Calculated properties

Compound  Space group  Theory  Magnetization M [μB/atom]
CuTe₂Cl  P2₁/c  DFT (PBE)  0.00
BaPb₂MgF₈  P4/mmm  hybrid DFT (HSE06)  0.00